monoclinic CrV4O5 (#12) was studied in r2SCAN+U, where its volumetric mass density equals 5.23 g/cm^3, its energy above the convex hull of competing phases equals 144 meV per atom and its density of states at the Fermi level equals 0.27 per eV per atom.
Within r2SCAN, trigonal Ta4C2N (#164) (spin-unpolarized) is found to have a volumetric mass density of 14.94 g/cm^3, a cohesive energy of 8.22 eV per atom and a density of states at the Fermi level of 0.437 per eV per atom.
Within r2SCAN, NaMgCd3P3 (R-3m) is found to have a volumetric mass density of 4.42 g/cm^3, an energy above the convex hull of competing phases of 1 meV per atom and a cohesive energy of 2.43 eV per atom.
tetragonal CsPd2As2 (#139) was studied in r2SCAN, where its volumetric mass density equals 6.32 g/cm^3, its cohesive energy equals 3.43 eV per atom and its density of states at the Fermi level equals 0.46 per eV per atom.
Ce2SbH3 (P-3m1) was studied in r2SCAN, where its volumetric mass density equals 6.33 g/cm^3, its energy above the convex hull of competing phases equals 29 meV per atom and its cohesive energy equals 3.79 eV per atom.
tetragonal Hg2GeSe4 (#121) was studied in PBE, where its volumetric mass density equals 5.78 g/cm^3, its energy above the convex hull of competing phases equals 77 meV per atom and its cohesive energy equals 2.25 eV per atom. Experimentally, Hg2GeSe4 (low-temperature tetragonal, I-4) has a density of 7.241 g/cm³ (150 K, calculated from lattice parameters, X-ray).
rhombohedral BaCeO3 (#167) (spin-unpolarized) was studied in r2SCAN, where its volumetric mass density equals 5.82 g/cm^3 and its cohesive energy equals 6.26 eV per atom. Measurements on BaCeO3 (tetragonal perovskite) find a density of 6.363 g/cm³ (theoretical density).
tetragonal RbMnF5 (#83) was studied in r2SCAN+U, where its volumetric mass density equals 3.42 g/cm^3 and its energy above the convex hull of competing phases equals 53 meV per atom.
tetragonal Mn2Ni2IrGa5 (#123) was studied in r2SCAN, where its volumetric mass density equals 9.66 g/cm^3, its cohesive energy equals 4.01 eV per atom and its density of states at the Fermi level equals 0.41 per eV per atom.
Within r2SCAN, Li2HgSn (Fm-3m) is found to have a volumetric mass density of 7.44 g/cm^3, an energy above the convex hull of competing phases of 17 meV per atom, a cohesive energy of 2.06 eV per atom and a density of states at the Fermi level of 0.304 per eV per atom.
Within r2SCAN+U, tetragonal Ca5Mn4O9 (#139) is found to have a volumetric mass density of 4.16 g/cm^3.
Within r2SCAN+rVV10, tetragonal BaCuTeF (#129) is found to have a volumetric mass density of 6.40 g/cm^3, an energy above the convex hull of competing phases of -30 meV per atom and a cohesive energy of 4.60 eV per atom.
Within r2SCAN+U, RbBaCrO4 (Ama2) is found to have a volumetric mass density of 4.25 g/cm^3 and an energy above the convex hull of competing phases of 88 meV per atom.
tetragonal Nb4MoC5 (#87) was studied in r2SCAN, where its volumetric mass density equals 7.91 g/cm^3, its energy above the convex hull of competing phases equals 68 meV per atom, its cohesive energy equals 7.42 eV per atom and its density of states at the Fermi level equals 0.39 per eV per atom.
hexagonal TiMo4B15 (#187) was studied in PBE, where its volumetric mass density equals 5.79 g/cm^3, its energy above the convex hull of competing phases equals 28 meV per atom, its cohesive energy equals 6.61 eV per atom and its density of states at the Fermi level equals 0.22 per eV per atom.
Within r2SCAN+rVV10, cubic K6BiH2I (#225) is found to have a volumetric mass density of 3.02 g/cm^3, an energy above the convex hull of competing phases of -8 meV per atom and a cohesive energy of 2.09 eV per atom.